Computed values

According to DFT-HSE06, Na2Co(SeO4)2·2H2O (space group P-1) has an electronic contribution to the dielectric constant of 2.65, a refr. index of 1.63, a birefringence of 0.055, a R (below E_g) of 0.057 and an electronic polarizability volume of 17.3 Å³ per formula unit.
At the DFT-HSE06 level, HgZnS2 (space group Pna2_1) shows an electronic contribution to the dielectric constant of 6.20, a refr. index of 2.49, a birefringence of 0.051, a R (below E_g) of 0.182 and an electronic polarizability volume of 13.6 Å³ per formula unit.
According to DFT-HSE06, Ca2NiIrO6 (space group P2_1/c) has an electronic contribution to the dielectric constant of 6.30, a refr. index of 2.51, a birefringence of 0.068, a R (below E_g) of 0.185 and an electronic polarizability volume of 17.3 Å³ per formula unit.
According to DFT-HSE06, BaAg2SnSe3S (space group P1) has an electronic contribution to the dielectric constant of 6.44, a refr. index of 2.54, a birefringence of 0.249, a R (below E_g) of 0.189 and an electronic polarizability volume of 33.3 Å³ per formula unit.
At the DFT-HSE06 level, HgTiO3 (space group R-3c) shows an electronic contribution to the dielectric constant of 6.52, a refr. index of 2.55, a birefringence of 0.109, a R (below E_g) of 0.191 and an electronic polarizability volume of 8.83 Å³ per formula unit.
At the r²SCAN and HSE06 level, Yb2Sn2O7 (space group Fd-3m) shows an electronic contribution to the dielectric constant of 3.88, an ionic permittivity of 12.0, a refr. index of 1.97, a birefringence of 0.000, a R (below E_g) of 0.107 and an electronic polarizability volume of 16.1 Å³ per formula unit.
At the DFT-r2SCAN level, BaSr2ZnO4 (space group Cmcm) (remark: has imaginary modes) shows an electronic contribution to the dielectric constant of 3.77, a refr. index of 1.94, a birefringence of 0.055, a R (below E_g) of 0.102, an electronic polarizability volume of 15.3 Å³ per formula unit and a maximum polar-mode LO frequency ω_LO of 597 1/cm.
According to DFT-HSE06, Cu2VO3(AsO4) (space group Cm) has an electronic contribution to the dielectric constant of 3.83, a refr. index of 1.96, a birefringence of 0.185, a R (below E_g) of 0.105 and an electronic polarizability volume of 16.1 Å³ per formula unit.
At the r²SCAN and r²SCAN+rVV10 level, Zn(NH3)CO3 (space group Pna2_1) shows an electronic contribution to the dielectric constant of 2.45, an ionic permittivity of 2.32, a refr. index of 1.57, a birefringence of 0.088, a R (below E_g) of 0.049 and an electronic polarizability volume of 7.09 Å³ per formula unit.
At the DFT-HSE06 level, WMo3Te2Se6 (space group P3m1) shows an electronic contribution to the dielectric constant of 13.2, a refr. index of 3.63, a birefringence of 1.438, a R (below E_g) of 0.323 and an electronic polarizability volume of 50.1 Å³ per formula unit.
At the DFT-HSE06 level, Mg3SeS2 (space group Immm) shows an electronic contribution to the dielectric constant of 5.26, a refr. index of 2.29, a birefringence of 0.005, a R (below E_g) of 0.154 and an electronic polarizability volume of 15.6 Å³ per formula unit.
At the DFT-r2SCAN level, YBi2O4Br (space group P4/mmm) shows an electronic contribution to the dielectric constant of 5.35, an ionic permittivity of 18.4, a refr. index of 2.31, a birefringence of 0.164, a R (below E_g) of 0.157 and an electronic polarizability volume of 19.7 Å³ per formula unit.
According to r²SCAN+U and HSE06, CaFeO2Cl (space group C2/m) has an electronic contribution to the dielectric constant of 3.60, an ionic permittivity of 5.91, a refr. index of 1.90, a birefringence of 0.175, a R (below E_g) of 0.096 and an electronic polarizability volume of 9.01 Å³ per formula unit.
According to DFT-HSE06, GaZrF5 (space group P2_1/c) has an electronic contribution to the dielectric constant of 2.93, a refr. index of 1.71, a birefringence of 0.075, a R (below E_g) of 0.069 and an electronic polarizability volume of 9.35 Å³ per formula unit.
According to DFT-HSE06, Mg4P6N12Se (space group I-43m) has an electronic contribution to the dielectric constant of 3.68, a refr. index of 1.92, a birefringence of 0.000, a R (below E_g) of 0.099 and an electronic polarizability volume of 32.5 Å³ per formula unit.
At the r²SCAN and r²SCAN+rVV10 level, KNaTe (space group Pnma) shows an electronic contribution to the dielectric constant of 4.00, an ionic permittivity of 3.71, a refr. index of 2.00, a birefringence of 0.010, a R (below E_g) of 0.111 and an electronic polarizability volume of 11.9 Å³ per formula unit.